Calculated properties

Within RPBE on rescaled r2SCAN geometries, a bromine interstitial defect (Br_i) in Pt (space group Fm-3m) (p(HBr) = p(H2) = 1 bar, assuming no compound formation) (remark: not checked against measurements; run without spin, though r2SCAN would give the crystal moments; the small cell strains the interstitial, raising its energy) is found to have a base-10 logarithm of the solid solubility of bromine at 100 °C in atoms per matrix atom of -101.1, a base-10 logarithm of the solid solubility of bromine at 400 °C in atoms per matrix atom of -58.5 and a base-10 logarithm of the solid solubility of bromine at 800 °C in atoms per matrix atom of -38.7.